Computed values

We ran r2SCAN+rVV10 on tetragonal (P42/nmc) Hf0.5Zr0.5O2 with Ge on 6.25% of the cation sites (clamped to the polar phase's (001) plane at 0% biaxial strain, in its own lowest orientation, one quasi-random Hf15Zr15Ge2O64 cell) (remark: the tetragonal cell is distorted, and is tetragonal only on average) and found that its average Bader charge of Ge is 2.51 e, its average Bader charge of Hf is 2.73 e, its average Bader charge of Zr is 2.70 e and its average Bader charge of O is -1.35 e.
We ran one-shot HSE06 on r2SCAN+rVV10 orbitals and geometries on a free-standing (101) slab of polar orthorhombic (Pca21) Hf₀.₅Zr₀.₅O₂ with 12 cation layers ([001] polar axis, Hf and Zr on alternating atomic planes, adsorption of 3 H₂O per face plus transfer of 1 H⁺ from the positive to the negative face in each 37 Å² cell) (remark: not checked against measurements; some molecules are loosely bound and turn easily; sensitive to the arrangement of H; the k-mesh can miss a band edge) and found that its depth of the bulk conduction band minimum below the vacuum level of the positive polar face is 0.65 eV and its bulk-based EA of the negatively polarized surface is 0.81 eV.
We ran detailed balance with unit sticking on r2SCAN+rVV10//rev-vdW-DF2 on NbBr5 adsorbed on Si-terminated NbSi2(10-12) (remark: the same calculation in rev-vdW-DF2 missed its lab check on binding energies; some starts fell apart, so it may be short-lived) and found that its common logarithm of the desorption rate coefficient k_des in s⁻¹ at 200 °C is -12.7, its common logarithm of the desorption rate coefficient k_des in s⁻¹ at 300 °C is -7.4 and its common logarithm of the desorption rate coefficient k_des in s⁻¹ at 400 °C is -3.7.
We ran r2SCAN (VASP) on Ca_Al at the ISF on the (111) plane in Al in Fm-3m, No. 225 (referenced to the corresponding site in the bulk crystal) (remark: not checked against measurements) and found that its E_seg (hexagonal stacking, 1.2 Å from the fault midplane) is -0.255 eV, its E_seg (cubic stacking, 3.5 Å from the fault midplane) is -0.166 eV, its E_seg (cubic stacking, 5.8 Å from the fault midplane) is 0.042 eV and its E_seg (cubic stacking, 10.4 Å from the fault midplane) is -0.001 eV.
When an O atom (bonded to 1 In and 2 Ga; 3.78 Å from the defect) at an O vacancy holding two H (charge +2; as one H on metal and a hydroxyl; the missing O was bonded to 2 In, 1 Ga and 1 Zn; nearest metals Zn at 2.0 Å, Ga at 2.1 Å, In at 2.5 Å, In at 2.9 Å and Ga at 3.2 Å) in a-InGaZnO (In:Ga:Zn = 1:2:1) is calculated with LAK on r2SCAN geometries (remark: such values missed their lab check; a learned potential made the glass), the NQCC C_Q for ¹⁷O is 5.21 MHz.
We ran PBEsol on the open [11-2] step on the (111) surface of Rh in Fm-3m, No. 225 (unreconstructed, monatomic step, from vicinal (132), terrace width 5.3 Å) (remark: the same calculation in r2SCAN+rVV10 missed its lab check) and found that its formation energy per step-edge period is 1121 meV and its ledge energy per unit length is 242.4 meV/Å.
When the reaction Pt(cod)* → Pt(cyclo[CH2CH2CHCHCH2CHCHCH])* + H* on Si-terminated PtSi(011) (axes b < a < c) (cod: 1,5-cyclooctadiene) is calculated with r2SCAN+rVV10//rev-vdW-DF2 (remark: the same calculation in rev-vdW-DF2 missed its lab check), the barrier height from the adsorbed reactant to the transition state is 1.22 eV.
When the gas-phase reaction MoCl5 → MoCl4 + Cl is calculated with CCSD(T)//PBE0-D3(BJ), the DH_298 (bond dissociation enthalpy) is 174.6 kJ mol⁻¹.
When a Hf dopant on a Si site in quartz (O₂Si) in P3₂21, No. 154 is calculated with r2SCAN with HSE06 band edges + a polaron self-interaction correction (remark: such peaks were too low in GaN), the photoluminescence peak energy for radiative recombination of a conduction-band electron with the defect in charge state +1 is 3.32 eV.
When the reaction H* + H* → H2(g) (recombinative desorption) at facing atoms of two dimer rows (Ge-H and Ge-H) on clean Si(001)-(2×1) apart from the reaction site (2.36 nm² simulation cell) is calculated with rev-vdW-DF2//r2SCAN+rVV10 (remark: not checked against measurements; a bare dimer is flat rather than buckled in some state; a state with two lone dangling bonds may have a lower, spin-polarized form), the overall reaction energy, products separated is 0.60 eV and the E_rxn, adsorbed final state, no desorption is 1.37 eV.
We ran binary-encounter-Bethe (BEB) theory on Hartree-Fock orbitals with an ωB97M-V threshold on gaseous CdH (name: cadmium monohydride) (remark: not checked against measurements) and found that its k_ion (Maxwellian electrons, k_BT = 2 eV) is 5.9e-16 m³/s, its k_ion (Maxwellian electrons, k_BT = 3 eV) is 3e-15 m³/s, its k_ion (Maxwellian electrons, k_BT = 5 eV) is 1.3e-14 m³/s and its k_ion (Maxwellian electrons, k_BT = 10 eV) is 4.8e-14 m³/s.
We ran transition-state theory on rev-vdW-DF2//r2SCAN+rVV10 on the reaction [C2H5O]* + Hf(NMe2)4 → NMe2* + [C2H5O]Hf(NMe2)3 (Hf(NMe2)4 = tetrakis(dimethylamido)hafnium) at a full inhibitor layer of ethanol (bound by EtOH → C2H5O* + ½ H2; 6.7 per nm²) on pristine (100) surface of TiN (1.78 nm² slab cell, gas phase at 10 Pa) (remark: not checked against measurements; from a constrained structure, not a true saddle; with estimated vibrations) and found that its Arrhenius parameter E_a for the rate constant from the adsorbed state at 250 °C is 4.36 eV, its lg(k/s⁻¹) for the reaction starting from the adsorbed state, 250 °C is -34.2 and its log10 of the reaction probability per surface collision at 250 °C is -49.7.
We ran PBE0-D3(BJ)/SMD//B3LYP-D4 on the aqueous cleavage of the Si-O bond of Si(CH3)3-OSi(OH)3 (a cluster model of a silylated oxide or low-k film) by HO2⁻ (keeping its O-O bond) (3 further explicit waters, etchant at 1 mol/L, associative path) (remark: this method missed its lab check; the change with temperature is unreliable) and found that its log10 of the per-bond transition state theory rate in s⁻¹ at 80 °C in 1 M etchant is -0.2.
When an unsupported 5-cation-layer HfO₂ (111) slab cleaved from the monoclinic P21/c phase (49 Å² surface cell, 1 × (one O swapped for 2 F) on each of the top and bottom faces) is calculated with r2SCAN+rVV10 (remark: the same calculation in HSE06 missed its lab check; the k-mesh can miss a band edge), the bulk-referenced ionization potential (average of the two surfaces) is 8.04 eV.
When a Si dangling bond (backed by two Si and one Ge, a model of the Pb1 centre) near the interface of SiO₂ on Si₀.₅Ge₀.₅(001) with the in-plane lattice parameter of the Si₀.₅Ge₀.₅ fixed to that of Si (1.0 Å into the Si0.5Ge0.5 from interface 1, total charge 0, reaction: Si• + H2 → Si-H + H) is calculated with HSE06 (remark: one path at one site in one model; this method missed its lab check), the E_IS relative to neutral DB + H₂(g) is 0.17 eV, the apparent activation energy relative to the separated neutral dangling bond and gas-phase H₂ is 1.39 eV, the energy of the reaction-path end point relative to the neutral dangling bond and H₂ at infinite separation is 1.23 eV and the reaction energy from isolated reactants to isolated products is 1.21 eV.
When the gas-phase reaction PhMe → cyclo[CCHCHCHCHCH] + CH3 is calculated with a collision-limit estimate on r2SCAN-D4//PBE0-D3(BJ) with Lindemann falloff (remark: not checked against measurements), the common logarithm of an upper bound to k in s⁻¹ at 300 °C, N₂ bath gas at 100 Pa is -17.8.
When F adatom on a freestanding InSe monolayer is calculated with HSE06 (remark: the same atoms are lower as another defect; not checked against measurements), the neutral defect formation energy referenced to F₂ gas is -1.34 eV.
We ran RPBE//rev-vdW-DF2 on the reaction BH3* + F* → BH2* + HF* on Mo(110) precovered with 10.7 F per nm² (1.12 nm² cell) (remark: the layer rearranges into a higher form than its reference, and a lower one may exist; an adsorbed state may be short-lived; the layer has a lower arrangement that the search missed) and found that its reverse barrier height, E_b,rev, from products at infinite separation on the surface is 1.04 eV.
We ran r2SCAN on an In atom (neighbours O at 2.09, 2.12, 2.13, 2.22, 2.41 and 2.56 Å; nearest metal Zn at 3.19 Å; 3.37 Å from the defect) at an O vacancy (charge +2; the missing O was bonded to 1 In, 1 Ga and 2 Zn; nearest metals Zn at 1.6 Å, In at 2.3 Å, Zn at 2.3 Å, Ga at 2.7 Å and In at 3.4 Å) in amorphous InGaZnO₄ generated with a cooling rate of 270 K/ps (remark: not checked against measurements; a learned potential made the glass; without the cell's charged background, about 0.2 eV higher per unit of positive charge; with the core hole its sign may differ) and found that its initial-state In 1s core-level binding energy shift relative to the In average in the defect-free film is 0.63 eV and its initial-state ΔBE(In 1s) vs. the same atom without the defect is 0.68 eV.
When the ligand exchange reaction [Y(H₂O)₈]³⁺ + NO₃⁻ → [Y(NO₃)(H₂O)₇]²⁺ + H₂O in water (ligand, in any protonation state: nitrate) is calculated with LC-ωPBE-D3(BJ)/SMD//B3LYP-D4 with no outer waters (remark: the same calculation in ωB97M-V/SMD missed its lab check; the method's mean absolute error on like measurements is 8.8 log units), the log10 of the complex formation constant at 25 °C is 0.7.
When atomic site-swapping disorder in Al₃Nb in I4/mmm, No. 139 (tetragonal D0_22, chemical long-range order 0.89 (ordered: 1, random: 0), frozen lattice, mean over directions) is calculated with PBEsol + Kubo-Greenwood (remark: not checked against measurements; the true value may be far higher, owing to localization; may be somewhat high, as the method gives the perfect crystal a resistivity too; the host has few or slow carriers, so it may be off severalfold), the ρ_0 is 348 micro-ohm cm.
When Si₃Ge (P-4m2) doped with nitrogen to 7.5×10²⁰ cm⁻³ (6.25% of the germanium sites) (ordered alloy, periodic array of neutral dopants, at the undoped r2SCAN lattice, site symmetry m, no spin-orbit coupling) is calculated with r2SCAN (remark: not checked against measurements; another form is close in energy, and other methods may prefer it), the energy of the conduction valley at 0.33 of the way from Γ to Z relative to the band edge (undoped host) is 0.189 eV and the change on doping in the energy of the conduction valley at 0.33 of the way from Γ to Z relative to the band edge is -0.046 eV.
When RuCl(CO)/RuSi(110) (CsCl-type, Ru/Si-terminated) is calculated with r2SCAN+rVV10//rev-vdW-DF2 (remark: the same calculation in rev-vdW-DF2 missed its lab check), the E_form (ref. Ru(s), CH₄(g), H₂O(g), HCl(g), H₂(g)) is 1.03 eV.
We ran PBEsol ΔSCF on HSE06 geometries on an O atom (bonded to 1 Si at 1.62 Å and 2 Hf at 2.20 to 2.22 Å; 2.5 Å from the defect's centre; 0.2 Å into the amorphous HfO2 from the interface) at an O vacancy with added F (charge -1; 1.6 Å into the amorphous HfO2 from the interface) in a stack of amorphous HfO2 on amorphous SiO2 (remark: atoms' shifts narrowly missed their lab check; one small model of the interface; includes a wider rearrangement of the stack; atoms move off their sites) and found that its defect-induced shift in the O 1s binding energy of the same atom is -1.89 eV, its O 1s initial-state shift referenced to the same atom without the defect is -1.28 eV and its contribution of final-state screening to the oxygen 1s XPS shift compared with the same atom without the defect is -0.61 eV.